Computed values

wurtzite gallium nitride in #186, V_Ga–F_N center, charge 0, C1 but nearly Cs symmetry
functional: HSE06 at r2SCAN's lattice
mean F–Ga distance (defect F to 3 Ga neighbours): 2.088 Å